Computed values

1. Ca2IrSn8 (P4/mmm): DFT-r2SCAN reflectance (450 nm) 64 %, reflectance (550 nm) 70 %, reflectance (633 nm) 71 %, reflectance (650 nm) 71 %
2. Cu2PtGa (F-43m): DFT-r2SCAN reflectance (450 nm) 48 %, reflectance (550 nm) 60 %, reflectance (633 nm) 66 %, reflectance (650 nm) 73 %
3. Fe4Co (I4/m): DFT-r2SCAN reflectance (450 nm) 51 %, reflectance (550 nm) 51 %, reflectance (633 nm) 54 %, reflectance (650 nm) 55 %
4. FePd2Zn (P4/mmm): DFT-r2SCAN reflectance (450 nm) 57 %, reflectance (550 nm) 53 %, reflectance (633 nm) 57 %, reflectance (650 nm) 58 %
5. BaPd6Sn4 (P-6m2): DFT-r2SCAN reflectance (450 nm) 49 %, reflectance (550 nm) 48 %, reflectance (633 nm) 50 %, reflectance (650 nm) 52 %
6. Ca6SbO8 (Fm-3m): DFT-r2SCAN reflectance (450 nm) 11 %, reflectance (550 nm) 12 %, reflectance (633 nm) 11 %, reflectance (650 nm) 10 %
7. Sc2MgPd2 (P4/mbm): DFT-r2SCAN reflectance (450 nm) 45 %, reflectance (550 nm) 54 %, reflectance (633 nm) 58 %, reflectance (650 nm) 59 %
8. LaRuIrP2 (P4/nmm): DFT-r2SCAN reflectance (450 nm) 44 %, reflectance (550 nm) 42 %, reflectance (633 nm) 42 %, reflectance (650 nm) 43 %
9. ScGaAl6 (Cmmm): DFT-r2SCAN reflectance (450 nm) 77 %, reflectance (550 nm) 76 %, reflectance (633 nm) 74 %, reflectance (650 nm) 74 %
10. ScMgSn2 (P4/mmm): DFT-r2SCAN reflectance (450 nm) 57 %, reflectance (550 nm) 60 %, reflectance (633 nm) 66 %, reflectance (650 nm) 67 %
11. ordered Cr2Ge0.5Si0.5C (P-6m2): DFT-r2SCAN reflectance (450 nm) 46 %, reflectance (550 nm) 48 %, reflectance (633 nm) 51 %, reflectance (650 nm) 52 %
12. CaCuAlSi2 (I-4m2): DFT-r2SCAN reflectance (450 nm) 55 %, reflectance (550 nm) 48 %, reflectance (633 nm) 46 %, reflectance (650 nm) 45 %